rev-vdW-DF2 gives the orthorhombic ordered PtGe0.5Si0.5(010) surface (space group Pmc21, no. 26) (6.0 Å film) an average DOS within approximately ±0.2 eV of the Fermi level of 0.588 states/eV per atom.
LDA predicts that a sheet of VSnS4 (space group P2/m) (2 layers) has an average DOS within approximately ±0.2 eV of the Fermi level of 0.439 states/eV per atom, a spin polarization near the Fermi level of 38.87 % and a max. atomic spin moment m_s of 0.588 Bohr magnetons.
r²SCAN gives the (010) surface of WMn2B4 (space group Immm) (7.7 Å film) an average DOS within approximately ±0.2 eV of the Fermi level of 0.357 states/eV per atom, a spin polarization near the Fermi level of -0.60 % and a max. atomic spin moment m_s of 3.089 Bohr magnetons.
WC predicts that orthorhombic NiPtFe2 (space group Pmmm, no. 47) has an average DOS within approximately ±0.2 eV of the Fermi level of 0.646 states/eV per atom, a mean Fermi speed of 4.141 10⁵ m/s, a spin polarization near the Fermi level of -50.54 % and a max. atomic spin moment m_s of 2.802 Bohr magnetons.
vdW-DF-C09 gives the NiAs-type PtSb(10-10) surface (11.0 Å film) an average DOS within approximately ±0.2 eV of the Fermi level of 0.473 states/eV per atom.
GGA-PBE predicts that the CsCl-type HgLa(110) surface (space group Pm-3m, no. 221) (13.8 Å film) has an average DOS within approximately ±0.2 eV of the Fermi level of 1.302 states/eV per atom.
r²SCAN gives the B27 iron monoboride(001) surface (7.9 Å film) an average DOS within approximately ±0.2 eV of the Fermi level of 0.439 states/eV per atom, a spin polarization near the Fermi level of -35.93 % and a max. atomic spin moment m_s of 2.491 Bohr magnetons.
r²SCAN predicts that the (100) surface of HfTi2 (space group C2/m) (21.2 Å film) has an average DOS within approximately ±0.2 eV of the Fermi level of 1.058 states/eV per atom.
LDA predicts that monoclinic Cu2Pd5 (space group C2/m, no. 12) has an average DOS within approximately ±0.2 eV of the Fermi level of 1.156 states/eV per atom.
WC predicts that CrB-type tantalum monoboride has an average DOS within approximately ±0.2 eV of the Fermi level of 0.213 states/eV per atom and a mean Fermi speed of 6.295 10⁵ m/s.
GGA-PBE gives TiWSi4 (space group F222) an average DOS within approximately ±0.2 eV of the Fermi level of 0.317 states/eV per atom.
LDA gives the (110) surface of AuCu2Sn3 (space group C2/m) (8.2 Å film) an average DOS within approximately ±0.2 eV of the Fermi level of 0.441 states/eV per atom.